Computed values

| Compound | Case | Method | Remark | lg(r/s⁻¹) per vacant site for reaction from the gas phase at 100 °C and 1 Torr | lg(r/s⁻¹) per vacant site for reaction from the gas phase at 200 °C and 1 Torr | lg(r/s⁻¹) per vacant site for reaction from the gas phase at 300 °C and 1 Torr | lg(r/s⁻¹) per vacant site for reaction from the gas phase at 400 °C and 1 Torr | log10 surface reaction rate constant (s⁻¹, from the adsorbed state, 100 °C) | log10 surface reaction rate constant (s⁻¹, from the adsorbed state, 200 °C) |
|---|---|---|---|---|---|---|---|---|---|
| hydroxylated α-cristobalite SiO2(101) (single silanols, 4.9 OH/nm²) | reaction O-SiH3* + Me2NNH2 → O-SiH2(NHNMe2)* + H2 (co-reactant's ligand exchange; following O-H* + SiH3(NiPr2) → O-SiH3* + HNiPr2; the grafted Si is bonded to one O of the surface), cell area 1.63 nm² | transition-state theory on HSE06-D3(BJ)//r2SCAN+rVV10 with a CCSD(T) cluster correction | r2SCAN+rVV10 missed its lab check on barriers | -11.0 | -8.9 | -7.5 | -6.5 | -10.4 | -5.8 |